Computed values

amorphous In-Zn mixed oxide with a molar In-to-Zn ratio of 1:2, O atom (bonded to 3 In and 1 Zn; 2.65 Å from the defect) at an O vacancy holding one H (charge +1; as H on metal; the missing O was bonded to 1 In and 2 Zn; nearest metals Zn at 1.9 Å, In at 2.0 Å, Zn at 2.0 Å, In at 3.2 Å and Zn at 3.3 Å)
functional: r2SCAN
remark: such values missed their lab check; a learned potential made the glass
¹⁷O NMR quadrupolar coupling parameter C_Q: 2.75 MHz
EFG asymmetry parameter η: 0.33

cubic RhAl (Pm-3m), freestanding 0.63 nm thick membrane with (110) surface orientation, made, 3 layers of atoms, upper face decorated with ordered nitrogen adatoms (8 nm⁻²), J ∥ [1-10], T = 300 K
functional: r2SCAN
remark: not checked against measurements; magnetic here, unlike the bulk, perhaps spuriously; functionals differ widely on its moments; the adsorbed layer is unstable against desorbing as molecules
ballistic conductance per unit width at E − EF = -0.2 eV: 4.87 G₀/nm
ballistic conductance per unit width at E − EF = -0.1 eV: 4.35 G₀/nm
ballistic conductance per unit width at E − EF = +0.1 eV: 3.81 G₀/nm
ballistic conductance per unit width at E − EF = +0.2 eV: 3.39 G₀/nm

tetragonal ZrO2 (P42/nmc) whose cation sites are 6.25% Y and 6.25% Ga and whose O sites are 3.12% vacant for charge compensation, fully relaxed Zr28Y2Ga2O62 supercell, one special quasi-random structure
functional: r2SCAN
remark: not checked against measurements
orientationally averaged ε∞: 4.93

a free-standing (111) film of 3 cation layers cut from monoclinic (P21/c) ZrO2, with 4 H2O taken up on each face per 49 Å² cell
functional: LDA on r²SCAN+rVV10 geometries
remark: not checked against measurements
relative energy ΔE taking the bulk m-phase (P21/c) and isolated H2O at 0 K as zero: -265.1 meV per cation

polar orthorhombic (Pca21) Hf0.5Zr0.5O2 with Si on 9.38% of the cation sites, stress-free, one quasi-random Zr15Hf14Si3O64 cell, single domain, axis 1 the long one and 3 along the polarization as counted from fluorite
functional: r²SCAN+rVV10
remark: not checked against measurements; functionals disagree widely
clamped-film piezoelectric coefficient d33,f along c: -11.51 pm/V

reaction Al(acac)I2* → AlI2* + acac* on Al-terminated θ-CuAl2(001), acac: acetylacetonate
functional: harmonic transition-state theory on rev-vdW-DF2
remark: this method missed its lab check on barriers; the surface itself rearranges; DFT didn't follow the whole path
log10 kb (s⁻¹ per site, unit coverages) at 300 °C: 5.1

SiHMe3 adsorbed on bare Pt(111), molecularly adsorbed at 0.94 per nm²
functional: r²SCAN+rVV10
remark: this method missed its lab check; at best metastable, as a reacted form is lower in r2SCAN+rVV10
binding energy to the surface (negative if bound): -0.64 eV

the gas-phase dissociative ionization e⁻ + Sb(NH2)2 → Sb(NH2) + NH2⁺ + 2 e⁻
functional: PBE0-D3(BJ)//ωB97X-D3(BJ)
remark: not checked against measurements; a ground state's spin is unsure
minimum energy thermochemically required for the reaction at 0 K: 13.65 eV

formation of CH3COOH and Si(GeH3)2(SiH3)(OSiH2OH) from CH3C(O)OOH and Si(GeH3)2(SiH3)(SiH2OH) in aqueous solution, undissociated species, c = 1 mol/L, pure H2O as implicit solvent only
functional: PBE0-D3(BJ)/SMD//B3LYP-D4
remark: checked against only a few measurements
free energy of reaction ΔGr (T = 25 °C): -475.4 kJ/mol

Si* + NbF5* → SiF* + NbF4* on Si-terminated NbSi2(10-12)
functional: rev-vdW-DF2
remark: this method puts whole depositions too far uphill
reaction energy with each species adsorbed separately: -1.01 eV

gaseous Zn(OEt)2, name: diethoxozinc
functional: binary-encounter-Bethe (BEB) theory on Hartree-Fock orbitals with an ωB97M-V threshold
remark: not checked against measurements
electron-impact TICS at 70 eV: 15.6 Å²
electron-impact TICS at 100 eV: 15.7 Å²
electron-impact TICS at 200 eV: 13.3 Å²
electron-impact TICS at 500 eV: 8.36 Å²
electron-impact TICS at 1000 eV: 5.25 Å²

alpha-Al2O3 (R-3c), interstitial O, charge -1, spin 1/2, about C2 symmetry, nucleus: Al with 6 O at 1.86 to 1.99 Å, 2.78 Å from the atom with the most spin, mean of 2 alike
functional: r²SCAN on HSE06 geometries
remark: this charge is never the stable one; the sign means little, as η is near 1
²⁷Al quadrupolar coupling constant: -1.16 MHz